DFT results

## BiSbSeTe₂ [R3m, rhombohedral]
r2SCAN+rVV10 results
remark: doubtful: it includes the strain energy of another functional's geometry
energy of formation: -0.21 eV/atom

## BaNaCuO₂ [C2/c, monoclinic]
PBE results
energy of formation: -1.54 eV/atom

## HgZn₅Te₆ [Cm, monoclinic]
PBEsol+D3 results
remark: doubtful: it includes the strain energy of another functional's geometry
energy of formation: -0.16 eV/atom

## WMoP₂I₂ [Pmc2₁, orthorhombic]
r2SCAN+D3(BJ) results
energy of formation: -0.03 eV/atom

## VWMoSi6 [Fmm2]
r2SCAN+SOC results
remark: doubtful: it includes the strain energy of another functional's geometry
energy of formation: -0.38 eV/atom

## alpha-Ta₂C
SCAN results
remark: doubtful: it includes the strain energy of another functional's geometry
energy of formation: -0.65 eV/atom
measured: formation enthalpy -51 kcal/mol (298 K)

## Na₂Ba₆BiSbO₁₂ [R3̄, rhombohedral]
PBE+D3 results
remark: doubtful: it includes the strain energy of another functional's geometry
energy of formation: -2.21 eV/atom

## As₄S₃Se₃ [Cm, monoclinic]
PBE+D3(BJ) results
energy of formation: -0.17 eV/atom

## Fe₅Co₂Ni₃ [P4/mmm, tetragonal]
PBEsol results
energy of formation: 0.00 eV/atom

## HfZrSe₄ [C2/m, monoclinic]
PET-MAD-S 1.6+D3(BJ) (machine-learned potential) results
energy of formation: -1.56 eV/atom

## SnGeSi2O8 [Immm]
r²SCAN results
energy of formation: -2.29 eV/atom

## In₂GaAlN₄ [Pm, monoclinic]
PET-OMAD-S (machine-learned potential) results
energy of formation: -0.50 eV/atom

## Ni₂GeSi [P2₁, monoclinic]
LDA results
energy of formation: -0.35 eV/atom

## BiSbTeSe2, sheet
PET-OMat-S (machine-learned potential) results
energy of formation: -0.26 eV/atom

## CsRb₂Sn₃I₉ [P3̄m1, trigonal]
PBE+D3 results
remark: doubtful: it includes the strain energy of another functional's geometry
energy of formation: -1.20 eV/atom

## V₂CSi [R3̄m, rhombohedral]
PET-OMAD-S (machine-learned potential) results
energy of formation: -0.57 eV/atom

## Zr₂WTiSe₈ [C2/m, monoclinic]
rev-vdW-DF2 results
energy of formation: -1.01 eV/atom

## Y₂BNBr₂ [Cm, monoclinic]
LDA results
remark: doubtful: it includes the strain energy of another functional's geometry
energy of formation: -1.61 eV/atom

## NbV₃O₈ [Pmm2, orthorhombic]
r²SCAN results
remark: doubtful: it includes the strain energy of another functional's geometry
energy of formation: -2.60 eV/atom

## NbMoN2 [P-6m2]
PBEsol results
energy of formation: -0.83 eV/atom

## Li₂TaNbO₆ [R3, rhombohedral]
PBEsol results
remark: doubtful: it includes the strain energy of another functional's geometry
energy of formation: -2.68 eV/atom

## AuTlI₄ [P2₁/c, monoclinic]
TPSS results
remark: doubtful: it includes the strain energy of another functional's geometry
energy of formation: -0.29 eV/atom

## GeSiN2O [Cc]
PBEsol results
energy of formation: -1.14 eV/atom

## RbCdHg₃As₃ [Pmm2, orthorhombic]
PBEsol+D3(BJ) results
remark: doubtful: it includes the strain energy of another functional's geometry
energy of formation: 0.02 eV/atom